DFT results

Crystal; Space group; Theory; Magnetic polarization (J = μ_0M) from r2SCAN [T]
orthorhombic Fe4Mn; Fmmm; r²SCAN; 0.00